compound	case	functional	remark	log10 of the net rate per site in s⁻¹, ignoring competing reactions (250 °C)	log10 of the net rate per site in s⁻¹, ignoring competing reactions (400 °C)	log10 of the net rate per site in s⁻¹, ignoring competing reactions (550 °C)
amorphous SiO2 with 4.1 OH per nm²	reaction MoOF4 → MoOF3* + F* at a full inhibitor layer of (dimethylamino)trimethylsilane (bound by SiMe3(NMe2) + H* → SiC3H9* + C2H7N; 2.8 per nm²), less one molecule per cell,, 1.45 nm² cell, gas at 10 Pa	transition-state theory on ωB97M-V//r2SCAN+rVV10	not checked against measurements; an unconfirmed saddle; one patch of a glass that a learned potential made; the product can fall back, so it assumes a further step that takes 1 s; the slab has a lower form; with estimated vibrations	-6.3	-8.1	-9.1